Simulation summary

Q: What does PET-OMat-S (machine-learned potential) give for GeSeS (No. 24)?
A: The enthalpy of formation is -0.29 eV atom⁻¹.

Q: What does PBE+D3(BJ) give for SnSi5C6 (No. 156) (remark: doubtful: it includes the strain energy of another functional's geometry)?
A: The enthalpy of formation is -0.04 eV atom⁻¹.

Task: estimate the AM05 result for TaW (No. 65) (remark: doubtful: it includes the strain energy of another functional's geometry).
Answer: enthalpy of formation -0.05 eV atom⁻¹

Task: estimate the GGA-PBEsol result for SrIn2P2 (No. 194).
Answer: enthalpy of formation -0.61 eV atom⁻¹

Q: What does GGA-PBEsol give for W3Mo2N5 (No. 8)?
A: The enthalpy of formation is -0.38 eV atom⁻¹.

Q: What does SevenNet-0+D3(BJ) (machine-learned potential) give for InGa5Te6 (No. 8)?
A: The enthalpy of formation is -0.30 eV atom⁻¹.

Task: estimate the MACE-MPA-0 (machine-learned potential) result for Pt3Se4Te2 (No. 12).
Answer: enthalpy of formation -0.40 eV atom⁻¹

Task: estimate the PBE+D3(BJ) result for WMoSSe3 (Pmn21).
Answer: enthalpy of formation -0.71 eV atom⁻¹

Task: estimate the PET-MAD-S 1.6 (machine-learned potential) result for NbMo (Cmmm).
Answer: enthalpy of formation -0.04 eV atom⁻¹

Q: What does GGA-PBEsol give for SnSi2Ge3 (I-4m2)?
A: The enthalpy of formation is 0.07 eV atom⁻¹.

Q: What does AM05 give for MnCdV2O7 (C2) (remark: not the ground state)?
A: The enthalpy of formation is -2.11 eV atom⁻¹.

Task: estimate the SCAN result for ReWMo2P4As4 (No. 1) (remark: doubtful: it includes the strain energy of another functional's geometry).
Answer: enthalpy of formation -0.25 eV atom⁻¹